reaction Ni(tmeda)Cl2* → Ni(CH3N(CH3)CH2CHN(CH3)CH3)Cl2* + H* on Al/Ni-terminated NiAl(110) precovered with 21.9 Ni per nm², 1.64 nm² cell, tmeda: tetramethylethylenediamine by rev-vdW-DF2 (remark: this method missed its lab check on clean surfaces' barriers; the program warned about an electronic state; an adsorbed state may be short-lived; the barrier may be too low, as DFT didn't follow the whole path) => energy barrier for the surface reaction from the adsorbed initial state 1.24 eV
V_Ge near the GeO2/Ge(001) interface, distance to interface 2 = 0.1 Å, in a-GeO2, nearest neighbors 1 × Ge, 3 × O by DFT-HSE06 (remark: one site in one model) => total spin magnetisation in charge state +2 0.00 μ_B, shortest O-Ge internuclear distance across the vacancy with the defect in charge state +2 1.75 Å
HfO2, lattice O atom given an initial recoil energy, baddeleyite-type P2_1/c (a < b < c, β = 99°), 3-fold coordinated by Hf, 192 atoms, T = 0 K, PKA direction [1 -0.98 0.34], 17° from the direction toward a bonded neighbour, passing 0.6 Å from the Hf atom 2.0 Å ahead, one run at E_PKA = 42.8 eV by r2SCAN molecular dynamics (remark: the pseudopotentials are a few % off in the closest collision) => recoil atom displacement after 2.48 fs 0.55 Å, recoil atom displacement after 4 fs 0.84 Å, recoil atom displacement after 5.71 fs 1.03 Å, recoil atom displacement after 8.58 fs 1.07 Å, recoil atom displacement after 12.23 fs 1.28 Å, recoil atom displacement after 18.44 fs 2.03 Å
RhAl (Pm-3m), dissolved K, rich limits set by the pure elements or spontaneous vacancies, ignoring other compounds by PBEsol on r2SCAN geometries (remark: the same calculation in r2SCAN missed its lab check; this route is in doubt) => Q (V_Al mechanism, equilibrium, Rh-rich, from the most stable site) 2.06 eV, Q (V_Al mechanism, equilibrium, Al-rich, from the most stable site) 4.32 eV
CH3OH* dissociation into CH3O* + H* on the Ir(111) surface at an acac coverage of 1.9 nm⁻², 1.61 nm² cell, acac: acetylacetonate by harmonic transition-state theory on rev-vdW-DF2 (remark: this method missed its lab check on clean surfaces' barriers; the barrier may be too high, as the path starts above the reactants' lowest state) => log10 kf(200 °C) in s⁻¹ 7.0, log10 kf(300 °C) in s⁻¹ 8.1, log10 kf(400 °C) in s⁻¹ 8.9, log10 of the reverse rate constant in s⁻¹ at 300 °C, per site at unit coverages 7.7
HfZrO4 (Pc), La on Hf's site next to Ta on Hf's site, an ordered alloy, in its lowest form at each charge by DFT-HSE06 (remark: the spin is unsure; its two charges lie on unlike sites or axes; not checked against measurements) => E(-/2-) - E_VBM 5.18 eV, pressure derivative of the (-1/-2) level position above the valence-band maximum 5 meV/GPa, linear pressure coefficient of E_CBM − ε(-1/-2) 6 meV/GPa
adsorbate-free Rh(111), C atom (in CH3; bonded to 3 H, and to 3 Rh of the surface) of the adsorbed product of the step NMe2* → NMe* + CH3* (earlier: NMe2 is adsorbed alone), surface concentration Γ = 1.01 nm⁻² by r2SCAN ΔSCF on r2SCAN+rVV10 geometries (remark: its lab check passed, but had no case like this; the product may have lower forms) => C 1s binding energy (referenced to the Fermi level, calibrated to one measured line) 284.04 eV
tetragonal rutile SnO2, S(O), net magnetization 0 μB (q = +6), 1 μB (q = +5), metastable geometry for q = +5 by HISS (remark: it has rearranged away from the named sites; one charge is never the lowest (negative U); the same atoms are lower as another defect; an unsure charge correction; one vibration describes it poorly; from an extrapolated curve; such values missed their lab check) => electron–phonon coupling strength (Huang–Rhys factor) in charge state +5, from the geometry of charge state +6 110
amorphous multicomponent oxide with In, Ga and Zn cations in a mole ratio of 2:3:1, H atom (neighbours Ga at 1.68 Å (which has 4 O), In at 2.00 Å (5 O); nearest O at 2.42 and 2.44 Å) at an O vacancy with one H 5.5 Å away (charge +1; as H on metal; the missing O was bonded to 1 In and 2 Ga; the metals nearest to the vacant site are Ga at 1.8 Å, Ga at 2.1 Å, In at 2.3 Å, Ga at 2.8 Å and Ga at 3.3 Å) by HSE06 on r2SCAN geometries (remark: such values missed their lab check, which had only other elements; a learned potential made the glass) => electric quadrupole coupling constant C_Q of the ²H nucleus 0.053 MHz, quadrupolar asymmetry parameter ηQ 0.66
SiO2(101) (α-cristobalite, 4.9 single silanols/nm²), band of the bend of OH bonded to Si (mixed with the motion of the slab's own bonds; Si-O stretch of OH bonded to Si; the lower in wavenumber of 2 such; 2 modes per cell) at the reacting site before the step O-HfCl3* + MeNH2 → O-HfCl2(NHMe)* + HCl (earlier: HfCl4 binds at O-H and loses Cl as HCl), in-plane cell area of 1.6 nm² by r2SCAN+rVV10 (remark: not checked against measurements; less sure, as it couples to atoms that were held) => infrared band strength per cell for out-of-plane polarisation 110 km/mol
HF2⁻-induced Si–Si cleavage of SiF3-SiH2SiH3 in water (cluster model for Si), 1 M etchant, 3 more waters treated explicitly, associative channel by LC-ωPBE-D3(BJ)/SMD//B3LYP-D4 (remark: this method missed its lab check) => Gibbs free energy of the reactant complex relative to the separated reactants at 25 °C 24.6 kJ/mol, G_rel of the 1st intermediate (adduct, T = 25 °C, referenced to separated reactants) -12.5 kJ/mol, free energy of the second transition state (Si–F bond formation and hydrogen transfer) with respect to the isolated reactants at 25 °C 13.1 kJ/mol, ΔG of the second intermediate vs. separated reactants (adduct, 25 °C) -0.7 kJ/mol, Gibbs energy of the third transition state relative to the separated reactants (Si-Si breaks and H transfer, 25 °C) 62.0 kJ/mol, relative free energy of the product complex (PC) at 25 °C, with the sum of the isolated reactants set to zero -134.2 kJ/mol
Ge(111) with one F bonded to every outermost Ge atom, etch step (*Ge)GeF3 + HCl(g) → *GeH + GeClF3(g) (HCl breaking the last Ge-Ge back bond; once the site has reacted with 2 F2), surface area of 1.25 nm² per cell by HSE06-D3(BJ)//r2SCAN+rVV10 (remark: not checked against measurements; an adsorbed atom starts beneath the surface) => adsorption energy before reaction (negative if bound) -0.22 eV, reaction energy ΔE = E(separated products) − E(separated reactants), best site found -0.29 eV
clean (001) surface of monoclinic ZrO2, ordered monolayer of the phosphonic acid C18H39O3P (R-PO(OH)2 → RPO3H* + H*, R = octadecyl, H* on a surface anion) by rev-vdW-DF2 (remark: this kind of calculation missed its lab check; at one density or more, includes a rearrangement of the surface; at one density or more, protons moved, so the layer isn't quite the equation's product) => preferred areal density based on per-molecule energy (2.48 versus 3.73) 2.48 molecules/nm²
amorphous multicomponent oxide with In, Ga and Zn cations in a mole ratio of 1:3:6, H atom (neighbours Zn at 1.67 Å (which has 3 O), Ga at 1.92 Å (4 O), Zn at 2.11 Å (4 O); nearest O at 2.25 and 2.41 Å) at interstitial H (charge -1; as H on metal; nearest metals Zn at 1.7 Å, Ga at 1.9 Å, Zn at 2.1 Å, Ga at 2.4 Å and Zn at 2.9 Å) by LAK on r2SCAN geometries (remark: such values missed their lab check, which had only other elements; a learned potential made the glass; usually not the lowest form at this charge) => electric quadrupole coupling constant C_Q of the ²H nucleus 0.060 MHz, quadrupolar asymmetry parameter ηQ 0.27
a-InGaO (In:Ga = 2:1), O atom (of a hydroxyl; neighbours Ga at 1.86 Å (which has 5 O), In at 2.16 Å (5 O); H at 1.026 Å; 1.03 Å from the defect) at interstitial H (charge +1; as a hydroxyl; nearest metals In at 2.3 Å, Ga at 2.4 Å, Ga at 2.7 Å, In at 3.0 Å and In at 3.2 Å) by LAK ΔSCF on r2SCAN geometries (remark: a learned potential made the glass; without the cell's charged background, about 0.2 eV higher per unit of positive charge) => O 1s core-level binding energy shift relative to the O average in the defect-free film 1.32 eV
amorphous Ga2O3 (a-Ga2O3), H atom (neighbours Ga at 1.57 Å (which has 4 O), Ga at 2.07 Å (3 O); nearest O at 2.36 and 2.46 Å) at an O vacancy holding one H (charge -1; as H on metal; the missing O was bonded to 3 Ga; nearest metals Ga at 1.4 Å, Ga at 1.7 Å, Ga at 2.1 Å, Ga at 3.1 Å and Ga at 3.5 Å) by DFT-r2SCAN (remark: such values missed their lab check, which had only other elements; a learned potential made the glass; metals trap two of the electrons) => electric quadrupole coupling constant C_Q of the ²H nucleus 0.072 MHz, quadrupolar asymmetry parameter ηQ 0.22
a-InGaO (In:Ga = 1:5), O atom (neighbours Ga at 1.87 Å (which has 4 O), Ga at 1.89 Å (4 O), In at 2.11 Å (5 O); 2.23 Å from the defect) at an O vacancy (charge 0; the missing O was bonded to 3 Ga; nearest metals Ga at 1.5 Å, Ga at 1.6 Å, Ga at 2.3 Å, In at 3.1 Å and Ga at 3.4 Å), spectrum broadened by 1 eV, photon energies calibrated using the experimental ZnO peak by LAK with a full core hole on r2SCAN geometries (remark: not checked against measurements; a learned potential made the glass) => O K-edge XAS peak cross-section (1st of 4 peaks) 0.95 Mb, peak absorption cross section at the oxygen K edge (2nd peak out of 4) 1.01 Mb, peak absorption cross section σ_peak at the oxygen K edge (3rd peak out of 4) 0.52 Mb, O K-edge absorption cross section at the 4th of 4 peaks 0.43 Mb
bare Cu(111), N atom (bonded to 2 C and Hf; N-C 1.45 to 1.46 Å, N-Hf 2.06 Å) of intact adsorbed Hf(NEtMe)4, coverage 0.67 per nm² by PBEsol ΔSCF on r2SCAN+rVV10 geometries (remark: not checked against measurements; the hole is probably overscreened in this small cell; a charge-transfer final state, so the main line may lie higher) => core-level N 1s binding-energy shift (relative to N bonded to 2 C and Hf in gaseous Hf(NEtMe)4, after adding the adsorbate-free surface's work function) 0.04 eV
amorphous HfO2 film on amorphous Al2O3, Hf atom (bonded to 6 O at 2.02 to 2.41 Å; 2.2 Å from the defect's centre; 3.6 Å into the amorphous HfO2 from the interface) at an O vacancy (charge 0; 5.1 Å into the amorphous HfO2 from the interface) in a stack by DFT-HSE06 (remark: one small model of the interface) => ground-state IAO charge of Hf 1.37 e
gas-phase ion-pair formation e⁻ + BCl3(NMe3) → BCl2(NMe3)⁺ + Cl⁻ + e⁻ by CCSD(T)//ωB97X-D3(BJ) (remark: not checked against measurements) => thermochemical threshold Eth(0 K) 6.58 eV
zircon-type HfSiO4, P(O), atoms exchanged with reservoirs of the pure elements by DFT-HSE06 (remark: an unsure finite-size correction; not checked against measurements) => ΔEf(q = +7) with the Fermi energy at the VBM -8.87 eV
(2,4-dimethylpentadienyl)(ethylcyclopentadienyl)ruthenium adsorbed on bare W(110), coverage 0.88 per nm², intact by rev-vdW-DF2 (remark: the same calculation in r2SCAN+rVV10 missed its lab check; partly dissociated, with a bond stretched by over 18%) => adsorption energy (negative if bound) -3.97 eV
reaction SiH3CH3* → CH3* + SiH3* on Si-terminated IrSi(011) (axes b < a < c) precovered with 8.9 CH3 per nm², in-plane cell area 1.57 nm² by RPBE//rev-vdW-DF2 (remark: the layer rearranges into a lower form than its reference; the layer has a lower arrangement that the search missed; the barrier may be too high, as the path starts above the reactants' lowest state; counts from the reactant's rearranged layer; the top may be too high, as its layer is in a higher form than the reactant's; the barrier may be too low, as DFT didn't follow the whole path; the reactant is unbound in this method, so this means little) => energy barrier for the surface reaction from the adsorbed initial state 3.56 eV
N2* on dmbd-precovered Ru(0001) (1.3 dmbd/nm²), 1.59 nm² cell, dmbd: 2,3-dimethylbutadiene by r2SCAN+rVV10//rev-vdW-DF2 (remark: the same calculation in rev-vdW-DF2 missed its lab check on clean surfaces) => adsorption energy E_ads (negative = bound) -0.89 eV